Computed values

At the r²SCAN level, ordered Hf0.5Ti0.5Nb7 (space group Cmmm, orthorhombic) shows an absorption cross section per particle volume (C_abs/V) for a small sphere immersed in water, 400 to 700 nm of 15 μm²/μm³ and an absorption cross section per particle volume (C_abs/V) for a small sphere immersed in water, 700 to 1350 nm of 3.5 μm²/μm³. At the r²SCAN level, La2Pd4Ga3Bi intermetallic (space group P-4m2, tetragonal) shows an absorption cross section per particle volume (C_abs/V) for a small sphere immersed in water, 400 to 700 nm of 25 μm²/μm³ and an absorption cross section per particle volume (C_abs/V) for a small sphere immersed in water, 700 to 1350 nm of 4.8 μm²/μm³. At the r²SCAN level, ε-Au3In shows an absorption cross section per particle volume (C_abs/V) for a small sphere immersed in water, 400 to 700 nm of 21 μm²/μm³ and an absorption cross section per particle volume (C_abs/V) for a small sphere immersed in water, 700 to 1350 nm of 1.9 μm²/μm³. According to r²SCAN, Ti4Sn2N (space group I4/mmm) has an absorption cross section per particle volume (C_abs/V) for a small sphere immersed in water, 400 to 700 nm of 14 μm²/μm³ and an absorption cross section per particle volume (C_abs/V) for a small sphere immersed in water, 700 to 1350 nm of 6.0 μm²/μm³. According to r²SCAN, barium copper germanide (BaCu6Ge2) (space group P4/mmm, tetragonal) has an absorption cross section per particle volume (C_abs/V) for a small sphere immersed in water, 400 to 700 nm of 28 μm²/μm³ and an absorption cross section per particle volume (C_abs/V) for a small sphere immersed in water, 700 to 1350 nm of 5.9 μm²/μm³. At the r²SCAN level, Mg3Rh3CuGa2 (space group P-62m) shows an absorption cross section per particle volume (C_abs/V) for a small sphere immersed in water, 400 to 700 nm of 18 μm²/μm³ and an absorption cross section per particle volume (C_abs/V) for a small sphere immersed in water, 700 to 1350 nm of 5.0 μm²/μm³. According to r²SCAN+rVV10, ordered YTe0.2Se0.8 (space group C2/m, monoclinic) has an absorption cross section per particle volume (C_abs/V) for a small sphere immersed in water, 400 to 700 nm of 46 μm²/μm³ and an absorption cross section per particle volume (C_abs/V) for a small sphere immersed in water, 700 to 1350 nm of 7.0 μm²/μm³. At the r²SCAN level, Ca3Au9In2 (space group Immm) shows an absorption cross section per particle volume (C_abs/V) for a small sphere immersed in water, 400 to 700 nm of 28 μm²/μm³ and an absorption cross section per particle volume (C_abs/V) for a small sphere immersed in water, 700 to 1350 nm of 3.6 μm²/μm³. At the r²SCAN level, Zr2RhAl3 (space group R-3m) shows an absorption cross section per particle volume (C_abs/V) for a small sphere immersed in water, 400 to 700 nm of 19 μm²/μm³ and an absorption cross section per particle volume (C_abs/V) for a small sphere immersed in water, 700 to 1350 nm of 4.8 μm²/μm³. At the r²SCAN level, Ni4ZnGa intermetallic (space group C2/m, monoclinic) shows an absorption cross section per particle volume (C_abs/V) for a small sphere immersed in water, 400 to 700 nm of 23 μm²/μm³ and an absorption cross section per particle volume (C_abs/V) for a small sphere immersed in water, 700 to 1350 nm of 5.3 μm²/μm³. At the r²SCAN level, SrIrCu2 intermetallic (space group R-3m, rhombohedral) shows an absorption cross section per particle volume (C_abs/V) for a small sphere immersed in water, 400 to 700 nm of 14 μm²/μm³ and an absorption cross section per particle volume (C_abs/V) for a small sphere immersed in water, 700 to 1350 nm of 4.8 μm²/μm³. At the r²SCAN level, strontium palladium platinum germanide (SrPdPtGe2) (space group I-4m2, tetragonal) shows an absorption cross section per particle volume (C_abs/V) for a small sphere immersed in water, 400 to 700 nm of 26 μm²/μm³ and an absorption cross section per particle volume (C_abs/V) for a small sphere immersed in water, 700 to 1350 nm of 8.4 μm²/μm³. At the r²SCAN level, ruthenium zinc germanide (Ru2ZnGe) (space group Fm-3m, cubic) shows an absorption cross section per particle volume (C_abs/V) for a small sphere immersed in water, 400 to 700 nm of 18 μm²/μm³ and an absorption cross section per particle volume (C_abs/V) for a small sphere immersed in water, 700 to 1350 nm of 8.7 μm²/μm³. At the r²SCAN+rVV10 level, copper palladium telluride (CuPd5Te8) (space group F-43m, cubic) shows an absorption cross section per particle volume (C_abs/V) for a small sphere immersed in water, 400 to 700 nm of 23 μm²/μm³ and an absorption cross section per particle volume (C_abs/V) for a small sphere immersed in water, 700 to 1350 nm of 5.9 μm²/μm³. According to r²SCAN, Zr2Au2Zn15 intermetallic (space group R-3m, rhombohedral) has an absorption cross section per particle volume (C_abs/V) for a small sphere immersed in water, 400 to 700 nm of 11 μm²/μm³ and an absorption cross section per particle volume (C_abs/V) for a small sphere immersed in water, 700 to 1350 nm of 5.2 μm²/μm³. At the r²SCAN level, titanium indium hydride (Ti6In2H) (space group Fm-3m, cubic) shows an absorption cross section per particle volume (C_abs/V) for a small sphere immersed in water, 400 to 700 nm of 17 μm²/μm³ and an absorption cross section per particle volume (C_abs/V) for a small sphere immersed in water, 700 to 1350 nm of 5.1 μm²/μm³. According to r²SCAN, Au2Zn (space group I4/mmm) has an absorption cross section per particle volume (C_abs/V) for a small sphere immersed in water, 400 to 700 nm of 26 μm²/μm³ and an absorption cross section per particle volume (C_abs/V) for a small sphere immersed in water, 700 to 1350 nm of 0.97 μm²/μm³. According to r²SCAN, CaAgAu2Zn4 intermetallic (space group R-3m, rhombohedral) has an absorption cross section per particle volume (C_abs/V) for a small sphere immersed in water, 400 to 700 nm of 22 μm²/μm³ and an absorption cross section per particle volume (C_abs/V) for a small sphere immersed in water, 700 to 1350 nm of 2.4 μm²/μm³. At the r²SCAN level, La3Ga3Al2 intermetallic (space group Cmcm, orthorhombic) shows an absorption cross section per particle volume (C_abs/V) for a small sphere immersed in water, 400 to 700 nm of 16 μm²/μm³ and an absorption cross section per particle volume (C_abs/V) for a small sphere immersed in water, 700 to 1350 nm of 6.0 μm²/μm³. According to r²SCAN, BaLa2Ag intermetallic (space group P4mm, tetragonal) has an absorption cross section per particle volume (C_abs/V) for a small sphere immersed in water, 400 to 700 nm of 26 μm²/μm³ and an absorption cross section per particle volume (C_abs/V) for a small sphere immersed in water, 700 to 1350 nm of 5.3 μm²/μm³. At the r²SCAN+rVV10 level, Cu2HgSnTe2S2 (space group C2) shows an absorption cross section per particle volume (C_abs/V) for a small sphere immersed in water, 400 to 700 nm of 9.9 μm²/μm³ and an absorption cross section per particle volume (C_abs/V) for a small sphere immersed in water, 700 to 1350 nm of 3.8 μm²/μm³. At the r²SCAN level, BaPd2InAl (space group P4/nmm) shows an absorption cross section per particle volume (C_abs/V) for a small sphere immersed in water, 400 to 700 nm of 34 μm²/μm³ and an absorption cross section per particle volume (C_abs/V) for a small sphere immersed in water, 700 to 1350 nm of 4.4 μm²/μm³. According to r²SCAN, SrNiGe (space group C2/m) has an absorption cross section per particle volume (C_abs/V) for a small sphere immersed in water, 400 to 700 nm of 25 μm²/μm³ and an absorption cross section per particle volume (C_abs/V) for a small sphere immersed in water, 700 to 1350 nm of 7.3 μm²/μm³. At the r²SCAN level, Sc4InSnN (space group Cmcm) shows an absorption cross section per particle volume (C_abs/V) for a small sphere immersed in water, 400 to 700 nm of 16 μm²/μm³ and an absorption cross section per particle volume (C_abs/V) for a small sphere immersed in water, 700 to 1350 nm of 4.5 μm²/μm³.